Simulation summary

The (0 0 1) face of PtSn4 (space group Ccce, no. 68) (d_slab = 6.5 Å) was studied in WC, where its density of states within about 0.2 eV of the Fermi level equals 0.517 states/eV per atom.